First-principles data

compound & case & functional & remark & adsorption energy penalty vs. the clean surface (positive = weaker binding) [eV] \\
\hline
C2H5 adsorbed on a (110) molybdenum surface already carrying 2.3 ethylcyclopentadienyl ligands per square nanometer & 1.75 nm² surface supercell & optB88-vdW//rev-vdW-DF2 & the same calculation in rev-vdW-DF2 missed its lab check on clean surfaces; the clean surface's cell may differ in width & 0.45 \\